Relaxed structures from a DFT study of these cases, among others:
- tricarbonyl(trimethylenemethane)ruthenium adsorbed on a full inhibitor layer of butanethiol (bound by BuSH + OH* → C4H9S* + H2O; 5.7 per nm²) on wurtzite CoO(0001) with 5.7 bridging OH per nm² (a model of cobalt's native oxide)
- the reaction [C4H9S]* + Ru(tmm)(CO)3 → [C4H9S]Ru(tmm)(CO)2* + CO (Ru(tmm)(CO)3 = tricarbonyl(trimethylenemethane)ruthenium) at a full inhibitor layer of butanethiol (bound by BuSH + OH* → C4H9S* + H2O; 5.7 per nm²) on wurtzite CoO(0001) with 5.7 bridging OH per nm² (a model of cobalt's native oxide)
- the reaction Ru(tmm)(CO)3 → C7H5O3Ru* + H* (by C-H scission; Ru(tmm)(CO)3 = tricarbonyl(trimethylenemethane)ruthenium) at a full inhibitor layer of butanethiol (bound by BuSH + OH* → C4H9S* + H2O; 5.7 per nm²) on wurtzite CoO(0001) with 5.7 bridging OH per nm² (a model of cobalt's native oxide)
- the reaction Ru(tmm)(CO)3 → Ru(tmm)(CO)2* + CO (Ru(tmm)(CO)3 = tricarbonyl(trimethylenemethane)ruthenium) at a full inhibitor layer of butanethiol (bound by BuSH + OH* → C4H9S* + H2O; 5.7 per nm²) on wurtzite CoO(0001) with 5.7 bridging OH per nm² (a model of cobalt's native oxide)
- tricarbonyl(trimethylenemethane)ruthenium adsorbed on a full inhibitor layer of butanethiol (bound by BuSH + OH* → C4H9S* + H2O; 5.7 per nm²), less one molecule per cell, on wurtzite CoO(0001) with 5.7 bridging OH per nm² (a model of cobalt's native oxide)
- the reaction O-H* + Ru(tmm)(CO)3 → O-Ru(CO)3(tmm·H)* (Ru(tmm)(CO)3 = tricarbonyl(trimethylenemethane)ruthenium) at a full inhibitor layer of butanethiol (bound by BuSH + OH* → C4H9S* + H2O; 5.7 per nm²), less one molecule per cell, on wurtzite CoO(0001) with 5.7 bridging OH per nm² (a model of cobalt's native oxide)
- the reaction Ru(tmm)(CO)3 → Ru(tmm)(CO)2* + CO (Ru(tmm)(CO)3 = tricarbonyl(trimethylenemethane)ruthenium) at a full inhibitor layer of butanethiol (bound by BuSH + OH* → C4H9S* + H2O; 5.7 per nm²), less one molecule per cell, on wurtzite CoO(0001) with 5.7 bridging OH per nm² (a model of cobalt's native oxide)
- the reaction Ru(tmm)(CO)3 → C7H5O3Ru* + H* (by C-H scission, and then H2O leaves to the gas; Ru(tmm)(CO)3 = tricarbonyl(trimethylenemethane)ruthenium) at a full inhibitor layer of butanethiol (bound by BuSH + OH* → C4H9S* + H2O; 5.7 per nm²), less one molecule per cell, on wurtzite CoO(0001) with 5.7 bridging OH per nm² (a model of cobalt's native oxide)

They can include metastable forms and reference structures, such as a clean host or a free molecule. Learned potentials proposed many of the starting structures, and made any amorphous part.

A slab (C35Co48H78O52RuS7), relaxed in r2SCAN+rVV10 with the first 40 atoms held:
221
Lattice="12.7368 0 0 -6.3684 11.0304 0 0 0 32.5" pbc="T T F"
H 1.754 0.906 6.001
H 8.122 0.905 6.001
H 0.161 3.662 6
H 6.529 3.664 6.001
H -1.429 6.42 6.001
H 4.937 6.42 6.001
H -3.023 9.176 6.001
H 3.343 9.177 6.001
O 1.616 0.841 6.953
O 7.983 0.842 6.953
O 4.662 0.851 7.036
O 11.029 0.853 7.035
O 0.023 3.599 6.952
O 3.07 3.609 7.035
O 6.391 3.6 6.953
O 9.437 3.61 7.036
O -1.568 6.356 6.953
O 1.477 6.366 7.036
O 4.799 6.357 6.953
O 7.845 6.368 7.035
O -3.161 9.113 6.953
O -0.115 9.124 7.035
O 3.206 9.114 6.953
O 6.253 9.125 7.036
Co -0.131 1.685 7.573
Co 6.237 1.686 7.574
Co -1.722 4.443 7.574
Co 4.645 4.444 7.574
Co -3.314 7.199 7.574
Co 3.053 7.201 7.574
Co -4.906 9.958 7.574
Co 1.461 9.959 7.574
Co 3.227 1.888 7.74
Co 9.595 1.89 7.74
Co 1.635 4.645 7.739
Co 8.002 4.647 7.74
Co 0.044 7.403 7.741
Co 6.411 7.405 7.739
Co -1.549 10.16 7.74
Co 4.818 10.162 7.739
O 6.272 1.818 9.54
O -0.077 1.858 9.515
O -1.651 4.593 9.527
O 4.734 4.594 9.54
O -3.256 7.382 9.528
O 3.173 7.39 9.532
O -4.758 10.153 9.523
O 1.57 10.092 9.565
O 3.183 1.795 9.696
O 9.502 1.789 9.689
O 1.661 4.573 9.655
O 7.974 4.588 9.663
O -0.119 7.364 9.672
O 6.236 7.368 9.653
O -1.628 10.08 9.718
O 4.696 10.101 9.682
Co -0.026 3.709 10.122
Co 1.557 6.463 10.124
Co 7.85 0.905 10.229
Co 1.505 0.951 10.209
Co 6.324 3.67 10.166
Co -1.727 6.412 10.246
Co 7.875 6.47 10.183
Co 6.365 9.242 10.199
Co 11.133 0.912 10.333
Co 9.546 3.643 10.317
Co 4.678 6.398 10.301
Co -3.258 9.173 10.312
Co -0.002 9.205 10.349
Co 4.756 0.884 10.409
Co 3.218 3.634 10.361
Co 3.124 9.169 10.351
O 0.159 3.869 12.013
O 1.498 6.555 12.042
O 1.383 1.058 12.141
O 6.499 3.727 12.073
O 7.673 6.528 12.098
O 6.469 9.328 12.108
O 7.754 0.965 12.184
O -1.792 6.344 12.188
O 11.154 0.887 12.286
O 3.24 3.561 12.322
O 9.529 3.593 12.274
O 4.693 6.316 12.253
O -3.262 9.057 12.289
O 3.179 9.144 12.338
O 0.064 9.206 12.343
O 4.712 0.796 12.403
Co -0.15 7.288 12.692
Co -0.133 2.087 12.827
Co -1.566 4.507 12.844
Co 1.732 4.744 12.779
Co 8.004 4.737 12.809
Co 6.154 7.486 12.821
Co -4.734 10.258 12.84
Co 9.47 1.727 12.858
Co 6.233 1.956 12.901
Co -3.444 7.202 12.935
Co 3.083 7.274 12.926
Co 1.648 10.212 12.929
Co 3.036 1.716 12.988
Co 4.874 4.47 12.98
Co -1.644 9.924 12.952
Co 4.844 10.046 13.039
S -0.493 3.577 14.58
S 2.88 5.683 14.633
O -0.472 6.96 14.619
S 9.373 0.191 14.664
S 5.909 3.385 14.714
S 9.063 5.672 14.693
S 5.777 8.72 14.695
S 2.478 0.261 14.809
O -1.721 8.841 14.763
H -0.087 10.693 14.858
H 0.116 0.604 15.193
C -1.154 7.777 15.248
H 4.742 0.206 15.584
H 1.081 2.022 15.624
C 5.822 0.146 15.723
C 1.02 0.94 15.709
H 6.187 1.167 15.733
H 6.93 5.657 15.83
H 3.743 8.482 15.946
H 1.228 9.195 15.944
H 10.333 3.557 15.97
H 0.905 5.69 15.995
H 9.127 2.057 16.148
H 4.186 2.371 16.091
C -1.387 3.186 16.109
C 7.908 6.085 16.067
H 4.771 7.046 16.068
H 7.812 7.169 16.104
C 4.769 8.137 16.103
C 8.877 1.004 16.242
H 11.327 2.1 16.204
C 4.914 3.174 16.233
C 1.915 6.059 16.156
H 1.863 7.143 16.235
H 7.804 0.944 16.302
H 4.36 4.108 16.295
C 0.695 9.339 16.878
Ru -1.449 8.68 17.021
C -0.185 10.44 16.975
C 0.98 0.531 17.167
C -0.758 3.829 17.336
H 2.509 4.371 17.347
H 8.597 4.436 17.253
H -0.864 4.917 17.262
H -5.307 10.48 17.257
H 0.316 3.616 17.354
H 6.636 3.638 17.424
C 2.545 5.465 17.4
C 8.469 5.52 17.364
H 3.604 5.736 17.448
H 6.415 8.412 17.425
C 5.356 8.667 17.396
H 5.31 9.757 17.386
C 9.486 0.398 17.49
H 10.562 0.593 17.524
H 6.178 1.965 17.512
C 5.771 2.974 17.476
H -3.261 5.925 17.515
H 3.005 10.341 17.47
H -0.01 0.8 17.557
H 3.016 0.968 17.591
C -3.229 8.601 17.606
H 1.187 8.957 17.764
H 1.931 2.299 17.911
C 2.038 1.213 18.014
C -0.954 10.611 18.143
H 4.666 0.359 18.177
O -4.208 8.679 18.208
H 6.68 5.24 18.545
C -1.055 7.743 18.531
H 11.355 2.216 18.593
C -1.41 3.31 18.613
H 10.27 3.587 18.602
H 0.787 5.649 18.601
C 7.608 5.813 18.592
H 7.309 6.858 18.584
H 7.744 0.689 18.699
C 8.801 0.964 18.732
H 8.822 2.058 18.691
H 4.032 2.714 18.716
C 1.835 5.939 18.66
H 1.842 7.034 18.685
H 4.728 7.053 18.671
C 4.691 8.147 18.662
H 3.628 8.417 18.662
C 4.992 3.235 18.761
H 4.745 4.298 18.821
H -0.557 10.299 19.102
C 1.973 0.825 19.483
O -0.881 7.24 19.557
H -4.258 10.78 19.613
H 1 1.087 19.909
H 0.285 3.517 19.947
C -0.772 3.792 19.906
H 8.667 4.471 19.941
C 8.343 5.515 19.893
C 5.369 8.687 19.915
H 5.397 9.779 19.903
C 9.406 0.482 20.04
H 5.907 1.729 20.024
C 5.743 2.809 20.014
H 2.473 4.314 19.952
H -0.842 4.874 20.013
C 2.433 5.406 19.954
H -3.499 6.136 19.984
H 6.401 8.338 19.98
H 10.458 0.766 20.124
H 2.738 1.336 20.073
H 6.722 3.29 20.071
H 3.451 5.772 20.106
H 2.985 10.424 20.12
H -1.265 3.34 20.771
H 1.834 5.715 20.813
H 7.711 5.705 20.762
H 4.848 8.376 20.823
H 8.88 0.905 20.898
H 5.189 3.072 20.917

A slab (C28Co48H72O49S7), relaxed in r2SCAN+rVV10 with the first 40 atoms held:
204
Lattice="12.7368 0 0 -6.3684 11.0304 0 0 0 27.5" pbc="T T F"
H 1.754 0.906 6
H 8.122 0.905 6.001
H 0.161 3.662 6
H 6.529 3.664 6.001
H -1.429 6.42 6.001
H 4.937 6.42 6
H -3.023 9.176 6.001
H 3.343 9.177 6.001
O 1.616 0.841 6.953
O 7.983 0.842 6.953
O 4.662 0.851 7.036
O 11.029 0.853 7.035
O 0.023 3.599 6.952
O 3.07 3.609 7.035
O 6.391 3.6 6.953
O 9.437 3.61 7.036
O -1.568 6.356 6.953
O 1.477 6.366 7.035
O 4.799 6.357 6.953
O 7.845 6.368 7.035
O -3.161 9.113 6.953
O -0.115 9.124 7.035
O 3.206 9.114 6.953
O 6.253 9.125 7.036
Co -0.131 1.685 7.573
Co 6.237 1.686 7.574
Co -1.722 4.443 7.574
Co 4.645 4.444 7.574
Co -3.314 7.199 7.574
Co 3.053 7.201 7.574
Co -4.906 9.958 7.574
Co 1.461 9.959 7.574
Co 3.227 1.888 7.74
Co 9.595 1.89 7.74
Co 1.635 4.645 7.739
Co 8.002 4.647 7.74
Co 0.044 7.403 7.741
Co 6.411 7.405 7.739
Co -1.549 10.16 7.74
Co 4.818 10.162 7.739
O -0.101 1.846 9.531
O 6.27 1.863 9.528
O -1.64 4.555 9.542
O 4.744 4.593 9.542
O -3.231 7.339 9.533
O 3.15 7.35 9.539
O 1.593 10.124 9.534
O -4.765 10.154 9.512
O 3.153 1.812 9.691
O 9.507 1.807 9.691
O 1.623 4.584 9.669
O 8.012 4.606 9.677
O 6.279 7.342 9.669
O -0.137 7.353 9.662
O -1.635 10.109 9.685
O 4.71 10.095 9.686
Co 1.487 0.945 10.205
Co 7.845 0.934 10.201
Co -0.033 3.683 10.189
Co 6.356 3.705 10.178
Co 1.52 6.466 10.182
Co -3.242 9.156 10.238
Co 6.378 9.222 10.196
Co 3.2 3.655 10.339
Co -1.71 6.367 10.284
Co 4.691 6.402 10.29
Co 7.915 6.467 10.285
Co 0 9.217 10.257
Co 3.116 9.153 10.296
Co 4.75 0.916 10.365
Co 11.106 0.907 10.354
Co 9.555 3.641 10.384
O 1.379 1.025 12.148
O 7.706 0.977 12.14
O 0.204 3.747 12.103
O 6.591 3.792 12.089
O 1.365 6.555 12.108
O 6.5 9.327 12.111
O -1.699 6.194 12.223
O 7.796 6.583 12.216
O -3.231 9.058 12.179
O 0.043 9.283 12.196
O 11.06 0.838 12.327
O 4.706 0.861 12.338
O 3.239 3.61 12.304
O 4.725 6.341 12.253
O 3.154 9.055 12.268
O 9.57 3.54 12.351
Co -0.246 7.411 12.727
Co 1.715 4.753 12.804
Co 6.211 7.501 12.849
Co -4.644 10.221 12.77
Co 1.625 10.18 12.815
Co 9.371 1.671 12.941
Co 3.019 1.763 12.941
Co -0.149 1.956 12.881
Co 6.214 2.003 12.862
Co -1.477 4.385 12.929
Co 4.91 4.493 12.877
Co 8.107 4.771 12.881
Co 3.05 7.194 12.894
Co -1.658 10.005 12.935
Co 4.79 9.984 12.89
Co -3.238 7.253 13.055
O -1.504 8.268 14.053
S 8.952 0.09 14.724
S 2.884 0.179 14.661
S -0.612 3.228 14.746
S 5.776 3.393 14.68
S 2.585 5.759 14.726
S 5.6 8.797 14.664
S 9.132 5.65 14.818
H 0.22 6.226 14.997
H -1.572 8.13 15.001
H 6.628 0.521 15.307
H 0.601 0.49 15.416
H 1.213 7.638 15.408
H 9.894 2.793 15.525
C 1.124 6.552 15.522
H 3.624 3.076 15.697
H 6.899 5.969 15.694
H 3.469 8.379 15.701
C 7.583 0.635 15.829
H 7.859 7.446 15.825
C 1.525 0.177 15.909
C 10.888 2.614 15.943
H 11.024 1.533 16.029
H 7.716 1.701 16.028
C 7.88 6.364 15.967
C 4.504 8.306 16.04
C 4.65 2.988 16.057
H -4.97 10.162 16.198
H 4.823 1.946 16.333
H 4.713 7.257 16.265
H 1.764 2.103 16.819
H 4.737 4.955 16.893
H 1.172 9.795 16.883
C 1.01 6.177 16.986
H 4.461 10.222 16.993
C 1.818 1.049 17.113
H 0.937 5.086 17.069
H -1.11 6.497 17.078
C 1.227 10.865 17.117
C 4.888 3.923 17.231
H -1.927 4.361 17.179
C 4.737 9.193 17.25
C -1.727 3.291 17.295
C 8.216 6.018 17.408
H 2.841 0.87 17.463
H 8.173 4.93 17.538
H 1.92 6.478 17.519
H -0.158 7.914 17.491
H 5.805 9.207 17.489
H 5.933 3.847 17.56
H -3.487 6.314 17.626
C -0.215 6.825 17.623
H -0.872 11.006 17.573
H 2.185 11.02 17.625
H -0.7 3.196 17.667
H -0.189 0.901 17.885
H 9.016 2.767 17.907
H 2.917 3.7 18.035
C 6.453 0.216 18.053
H 6.24 6.434 18.147
C 0.836 0.772 18.249
H 6.457 1.303 18.202
H 2.881 8.722 18.24
C 10.038 2.682 18.299
H 7.35 7.785 18.267
H 10.239 1.607 18.381
C 3.948 3.625 18.392
C 7.274 6.699 18.394
C 3.953 8.727 18.47
H -5.449 10.748 18.539
H 4.087 2.586 18.711
H 4.223 7.688 18.691
C -0.35 6.49 19.101
H 0.966 2.71 19.223
H -0.423 5.41 19.247
H 3.962 5.596 19.288
H 0.18 9.458 19.28
C 0.185 10.544 19.401
C 1.067 1.65 19.471
H -1.24 6.947 19.541
H 3.94 10.633 19.508
H 9.908 4.398 19.614
C 4.145 4.558 19.577
C 10.121 3.328 19.674
H 0.519 6.843 19.662
C 4.217 9.592 19.695
C 7.567 6.331 19.841
H 2.072 1.506 19.875
H 1.115 10.812 19.909
H 5.164 4.499 19.966
H 7.497 5.251 19.991
H 5.278 9.58 19.958
H -1.615 3.214 20.098
H 8.578 6.635 20.126
H -0.645 10.809 20.058
H 0.351 1.422 20.263
H 9.41 2.883 20.373
H 3.46 4.316 20.393
H 6.867 6.811 20.527
H 3.652 9.248 20.563

A slab (C35Co48H78O52RuS7), relaxed in r2SCAN+rVV10 with the first 40 atoms held:
221
Lattice="12.7368 0 0 -6.3684 11.0304 0 0 0 32.5" pbc="T T F"
H 1.754 0.906 6.001
H 8.122 0.905 6.001
H 0.161 3.662 6
H 6.529 3.664 6.001
H -1.429 6.42 6.001
H 4.937 6.42 6.001
H -3.023 9.176 6.001
H 3.343 9.177 6.001
O 1.616 0.841 6.953
O 7.983 0.842 6.953
O 4.662 0.851 7.036
O 11.029 0.853 7.035
O 0.023 3.599 6.952
O 3.07 3.609 7.035
O 6.391 3.6 6.953
O 9.437 3.61 7.036
O -1.568 6.356 6.953
O 1.477 6.366 7.036
O 4.799 6.357 6.953
O 7.845 6.368 7.035
O -3.161 9.113 6.953
O -0.115 9.124 7.035
O 3.206 9.114 6.953
O 6.253 9.125 7.036
Co -0.131 1.685 7.573
Co 6.237 1.686 7.574
Co -1.722 4.443 7.574
Co 4.645 4.444 7.574
Co -3.314 7.199 7.574
Co 3.053 7.201 7.574
Co -4.906 9.958 7.574
Co 1.461 9.959 7.574
Co 3.227 1.888 7.74
Co 9.595 1.89 7.74
Co 1.635 4.645 7.739
Co 8.002 4.647 7.74
Co 0.044 7.403 7.741
Co 6.411 7.405 7.739
Co -1.549 10.16 7.74
Co 4.818 10.162 7.739
O 6.281 1.827 9.542
O -0.088 1.853 9.51
O -1.616 4.554 9.539
O 4.752 4.606 9.533
O -3.251 7.38 9.542
O 3.144 7.397 9.536
O -4.726 10.1 9.504
O 6.229 7.353 9.644
O 1.54 10.101 9.569
O 3.229 1.833 9.669
O 9.518 1.778 9.696
O 1.593 4.58 9.665
O 7.993 4.576 9.67
O -0.14 7.397 9.672
O -1.64 10.092 9.725
O 4.679 10.11 9.684
Co 1.535 0.941 10.068
Co 1.522 6.474 10.118
Co 6.363 9.24 10.141
Co 7.855 0.914 10.237
Co -0.028 3.651 10.248
Co 6.333 3.672 10.175
Co -1.717 6.381 10.218
Co 7.871 6.462 10.17
Co 9.567 3.627 10.333
Co 3.196 3.677 10.307
Co 4.658 6.409 10.284
Co 3.094 9.188 10.345
Co 4.761 0.893 10.416
Co 11.15 0.917 10.37
Co -3.23 9.162 10.368
Co -0.026 9.232 10.397
O 1.533 0.978 11.935
O 1.397 6.568 12.042
O 6.452 9.288 12.048
O 6.495 3.735 12.096
O 7.646 6.519 12.09
O 7.761 1.002 12.192
O 0.181 3.675 12.161
O -1.789 6.225 12.161
O 4.64 6.341 12.235
O 11.234 0.904 12.328
O 9.539 3.568 12.297
O 3.189 3.663 12.26
O 3.114 9.175 12.336
O 4.683 0.84 12.404
O -3.215 9.053 12.376
O 0.005 9.256 12.389
Co -0.236 7.333 12.657
Co 3.032 1.806 12.83
Co 8.006 4.726 12.78
Co 1.654 4.773 12.797
Co -3.423 7.162 12.844
Co 6.117 7.485 12.8
Co -4.755 10.228 12.765
Co 9.521 1.696 12.881
Co 6.219 1.953 12.923
Co -1.529 4.4 12.892
Co 4.844 4.497 12.918
Co 3.014 7.296 12.887
Co 4.821 10.047 12.914
Co 1.598 10.274 12.995
Co -0.008 1.928 13.223
Co -1.647 10.017 13.184
S 1.57 0.699 14.511
O -0.98 7.323 14.527
S 2.775 5.759 14.629
S 5.631 8.775 14.632
S 5.632 3.314 14.706
S 8.982 5.677 14.681
H -1.69 6.661 14.67
S 9.239 0.318 14.783
S -0.574 3.589 14.784
H -1.357 8.203 14.819
C -1.682 10.106 15.225
H 0.614 8.746 15.354
H 6.79 6.285 15.506
H -2.554 10.719 15.476
H 3.494 3.488 15.763
H 3.538 8.601 15.776
H 4.173 1.868 15.948
H 8.72 2.402 15.877
H 0.72 5.989 15.862
C 7.794 6.329 15.932
H 7.365 1.297 15.972
C 4.4 2.93 16.006
C 4.561 8.324 16.04
C 8.444 1.367 16.086
C 1.754 6.262 16.067
H 1.819 7.344 16.143
H 8.046 7.381 16.095
C -0.571 10.413 16.065
C 0.972 0.318 16.202
H -0.041 0.727 16.231
H 10.962 2.146 16.249
H 4.605 7.239 16.158
C 0.472 9.436 16.174
H -5.487 10.262 16.22
C -1.467 3.188 16.318
H 10.373 3.812 16.338
H 1.364 9.657 16.742
H 7.548 4.509 17.036
H 4.949 10.124 17.138
C 7.891 5.532 17.221
O -1.653 6.005 17.175
C -1.507 7.14 17.207
C 5.575 0.08 17.303
H 2 1.877 17.281
C 4.982 3.35 17.349
H 5.135 4.433 17.321
H 2.059 4.558 17.328
C 5.009 9.043 17.3
H 2.751 0.297 17.394
H 4.729 0.739 17.379
C 1.785 0.81 17.379
H 5.981 2.916 17.437
C 2.261 5.632 17.351
H 3.35 5.744 17.406
H 9.98 0.945 17.543
C 8.887 0.957 17.485
C -0.602 3.438 17.545
H -0.141 4.419 17.464
H 8.939 5.456 17.514
H 6.062 8.813 17.489
Ru -1.306 9.006 17.456
H 0.219 2.723 17.566
H 2.214 10.958 17.691
H 6.425 0.337 17.918
H 6.04 5.985 18.253
H 7.241 7.247 18.344
C -2.998 9.026 18.345
H 7.256 1.988 18.44
C 7.113 6.163 18.374
H 3.143 8.967 18.36
H 8.751 2.868 18.464
H 3.183 3.449 18.531
H 1.739 7.359 18.49
C 4.183 8.659 18.517
H 3.983 1.908 18.608
C 8.332 1.867 18.577
C 4.168 2.982 18.583
H 0.555 6.085 18.586
C 1.631 6.276 18.581
H 4.167 7.569 18.609
C 1.036 0.521 18.681
H 0.086 1.065 18.681
H -2.282 4.01 18.744
H -5.605 10.496 18.7
C -1.411 3.352 18.833
H 10.932 2.338 18.935
O -3.938 8.892 18.991
C -0.353 8.899 19.075
C 7.592 5.65 19.726
H 4.742 10.36 19.74
H 7.535 4.561 19.781
C 4.708 9.27 19.808
C 1.816 0.86 19.943
C 4.853 3.384 19.881
H 5.058 4.455 19.908
C 2.238 5.82 19.899
H 8.634 5.937 19.891
H 3.308 6.037 19.935
H 2.765 0.32 19.983
C 8.588 1.331 19.979
H 2.046 1.925 20
H 5.806 2.862 20
H 2.116 4.746 20.049
H 5.724 8.922 20.018
H 8.107 0.358 20.118
C -0.644 3.72 20.092
H -0.349 4.77 20.083
O 0.217 8.89 20.071
H 9.654 1.195 20.172
H 0.263 3.121 20.197
H 7 6.058 20.548
H 8.199 2.008 20.742
H 4.234 3.142 20.747
H 1.768 6.329 20.743
H 4.077 9.007 20.659
H 1.246 0.593 20.836
H -1.254 3.556 20.983

A slab (C35Co48H76O51RuS7), relaxed in r2SCAN+rVV10 with the first 40 atoms held:
218
Lattice="12.7368 0 0 -6.3684 11.0304 0 0 0 32.5" pbc="T T F"
H 1.754 0.906 6.001
H 8.122 0.905 6.001
H 0.161 3.662 6
H 6.529 3.664 6.001
H -1.429 6.42 6.001
H 4.937 6.42 6.001
H -3.023 9.176 6.001
H 3.343 9.177 6.001
O 1.616 0.841 6.953
O 7.983 0.842 6.953
O 4.662 0.851 7.036
O 11.029 0.853 7.035
O 0.023 3.599 6.952
O 3.07 3.609 7.035
O 6.391 3.6 6.953
O 9.437 3.61 7.036
O -1.568 6.356 6.953
O 1.477 6.366 7.036
O 4.799 6.357 6.953
O 7.845 6.368 7.035
O -3.161 9.113 6.953
O -0.115 9.124 7.035
O 3.206 9.114 6.953
O 6.253 9.125 7.036
Co -0.131 1.685 7.573
Co 6.237 1.686 7.574
Co -1.722 4.443 7.574
Co 4.645 4.444 7.574
Co -3.314 7.199 7.574
Co 3.053 7.201 7.574
Co -4.906 9.958 7.574
Co 1.461 9.959 7.574
Co 3.227 1.888 7.74
Co 9.595 1.89 7.74
Co 1.635 4.645 7.739
Co 8.002 4.647 7.74
Co 0.044 7.403 7.741
Co 6.411 7.405 7.739
Co -1.549 10.16 7.74
Co 4.818 10.162 7.739
O 6.291 1.839 9.532
O -0.095 1.854 9.514
O -1.617 4.562 9.544
O 4.749 4.615 9.531
O -3.249 7.392 9.545
O 3.147 7.384 9.539
O -4.722 10.087 9.507
O 6.224 7.356 9.647
O 1.549 10.091 9.567
O 3.217 1.836 9.66
O 9.522 1.781 9.691
O 1.581 4.569 9.666
O 7.993 4.592 9.666
O -0.134 7.38 9.68
O -1.639 10.088 9.723
O 4.682 10.102 9.687
Co 1.53 0.932 10.055
Co 1.531 6.46 10.129
Co 7.861 0.912 10.216
Co 6.335 3.685 10.167
Co -1.731 6.385 10.229
Co 7.872 6.476 10.175
Co 6.367 9.238 10.159
Co -0.039 3.649 10.267
Co 9.56 3.632 10.325
Co 3.195 3.679 10.295
Co 4.663 6.409 10.305
Co 3.101 9.173 10.348
Co 4.763 0.903 10.378
Co 11.145 0.91 10.37
Co -3.227 9.165 10.396
Co -0.024 9.226 10.376
O 1.541 0.958 11.919
O 6.495 3.748 12.081
O 1.412 6.536 12.059
O 7.661 6.554 12.093
O 6.454 9.297 12.069
O 7.775 0.986 12.164
O 0.153 3.673 12.187
O 3.205 3.66 12.245
O -1.806 6.28 12.189
O 4.688 0.878 12.347
O 11.194 0.887 12.332
O 9.514 3.582 12.282
O 4.651 6.332 12.26
O 3.114 9.132 12.34
O -3.192 9.09 12.411
O 0.014 9.232 12.377
Co -0.231 7.34 12.592
Co 3.029 1.81 12.812
Co 1.661 4.732 12.805
Co 7.995 4.753 12.783
Co 6.122 7.492 12.821
Co -4.751 10.239 12.793
Co 9.499 1.718 12.9
Co 6.241 1.945 12.887
Co -1.573 4.43 12.902
Co 4.853 4.481 12.943
Co -3.436 7.206 12.91
Co 3.02 7.256 12.927
Co 4.807 10.031 12.919
Co 1.616 10.262 12.97
Co -0.044 1.909 13.198
Co -1.593 10.084 13.173
S 1.554 0.782 14.507
O -0.687 6.77 14.583
S 5.738 3.279 14.676
S 2.809 5.653 14.651
S 8.928 5.705 14.699
S 5.619 8.783 14.659
S 9.183 0.31 14.784
S -0.738 3.517 14.787
H 0.752 8.924 15.141
C -1.573 10.291 15.153
C -1.23 7.285 15.472
H -2.439 10.891 15.455
H 6.727 5.701 15.694
H 3.65 3.098 15.845
H 3.507 8.44 15.757
H 7.197 1.104 15.923
H 8.459 2.315 15.907
H 7.527 7.265 15.904
H 0.818 5.501 15.967
C 7.67 6.187 15.958
H -0.121 1.123 16.128
C 8.264 1.257 16.077
C 4.678 2.814 16.085
H 10.014 3.708 16.096
C 1.762 6.024 16.115
H 1.57 7.095 16.126
C 4.547 8.287 16.054
C 0.452 9.296 16.115
C 0.843 0.613 16.185
H 4.723 1.731 16.181
H 4.705 7.218 16.212
C -0.56 10.315 16.164
C -1.747 3.255 16.281
H -5.723 10.58 16.291
H 10.857 2.179 16.404
Ru -1.528 8.599 16.8
H 1.221 9.265 16.875
H 4.712 10.154 17.093
H 1.841 2.214 17.218
H 5.004 4.584 17.23
C -3.378 8.797 17.192
C 1.658 1.142 17.343
C 5.181 3.511 17.339
H 8.235 4.652 17.341
C 8.156 5.745 17.33
C 4.895 9.093 17.293
H 2.638 0.657 17.36
H 6.266 3.389 17.401
H 2.446 4.498 17.45
H -1.066 4.963 17.377
C 2.397 5.591 17.421
C 8.685 0.837 17.476
C -1.091 3.875 17.505
H 3.426 5.954 17.487
H 9.174 6.122 17.487
O -4.45 9.04 17.522
H 5.964 8.992 17.49
C -0.977 10.572 17.526
H 9.768 0.953 17.59
H -0.046 3.546 17.567
H 2.125 10.8 17.614
H 4.554 0.202 17.696
H -0.232 10.552 18.314
H 6.889 1.555 18.402
H 6.287 5.718 18.399
H 7.077 7.274 18.397
H 3.053 8.815 18.379
H 8.218 2.683 18.476
H 0.565 5.745 18.513
C 7.263 6.202 18.48
H 1.524 7.201 18.532
C -1.194 7.803 18.498
C 4.127 8.657 18.533
C 7.966 1.622 18.566
C 4.537 3 18.622
H 3.458 3.161 18.578
C 1.588 6.11 18.603
C 0.924 0.868 18.656
H -0.018 1.428 18.659
H 4.67 1.917 18.687
H 4.259 7.58 18.678
H -5.724 10.843 18.685
H 10.768 2.434 18.827
C -1.82 3.518 18.796
H 9.917 3.961 18.775
O -1.089 7.465 19.591
H 4.505 10.476 19.651
C 7.883 5.901 19.838
C 4.589 9.394 19.782
H 2.669 0.644 19.922
C 1.732 1.206 19.9
H 1.985 2.267 19.943
C 5.101 3.639 19.882
H 4.952 4.72 19.883
C 8.298 1.128 19.967
H 6.174 3.455 19.965
H 8.08 4.833 19.959
C 2.145 5.723 19.963
H 8.837 6.424 19.955
H 5.637 9.169 19.995
H 8.045 0.069 20.078
H -0.089 3.536 20.101
C -1.095 3.961 20.058
H 2.23 4.639 20.063
H -0.999 5.046 20.104
H 3.14 6.147 20.121
H 9.364 1.232 20.184
H 7.749 1.684 20.728
H 7.23 6.209 20.657
H 4 9.116 20.658
H 1.175 0.962 20.807
H 4.62 3.238 20.777
H 1.498 6.08 20.766
H -1.632 3.638 20.953
